| Crystal | Case | Method | min. Ga-C distance (centre to ligand) [Å] | Maximum centre-to-ligand Ga–C distance [Å] | Center-to-ligand Ga-O separation [Å] | θ(C–Ga–C) [°] | Smallest ∠(C–Ga–O) [°] | Largest C–Ga–O bond angle [°] |
|---|---|---|---|---|---|---|---|---|
| gaseous GaMe2(O2CH)⁺ | doublet, cation of: (formato)dimethylgallium | ωB97X-D3(BJ) | 1.934 | 2.255 | 1.957 | 106 | 101 | 136 |